First-principles data

the reaction Ta(NH3)F2* → TaF2* + NH3* on N-terminated ε-TaN(10-11)
functional: optB88-vdW//rev-vdW-DF2
remark: this method puts whole depositions too far uphill
reaction energy (each species adsorbed separately): -0.42 eV

gas-phase reaction AlMe2Br → AlMeBr + Me
functional: a collision-limit estimate on ωB97M(2)//PBE0-D3(BJ)
remark: not checked against measurements
log10 of an upper bound on the high-pressure rate constant in s⁻¹ (200 °C): -20.6
log10 of an upper bound on the high-pressure rate constant in s⁻¹ (300 °C): -13.8
log10 of an upper bound on the high-pressure rate constant in s⁻¹ (400 °C): -9.1

clean m-ZrO2(-111), O atom (bonded to H and C, and to Zr of the surface; donating an H bond to O) of intact adsorbed iPrOH, coverage = 0.75/nm2
functional: r2SCAN on r2SCAN+rVV10 geometries
Bader charge of O (ground state): -1.28 e
Bader charge of O (with the core hole, counting its charge): -0.77 e
adsorbate's gain of Bader electrons with the core hole (which overstates the charge transfer): 0.21

diamond cubic Si (Fd-3m), Ag on Si's site, charge 0, spin 1/2, about Cs symmetry, nucleus: Si with 3 Si at 2.32 to 2.35 Å and 1 Ag at 2.48 Å, 3.97 Å from the atom with the most spin
functional: HSE06
remark: not the lowest state that a search found; not HSE06's ground state; may be spin-contaminated; sensitive to the k-mesh; rough, as it's sensitive to the k-mesh; the isotropic part lacks core polarization
principal ²⁹Si hyperfine value (smallest in size): 103 MHz
principal ²⁹Si hyperfine value (middle in size): 104 MHz
principal ²⁹Si hyperfine value (largest in size): 221 MHz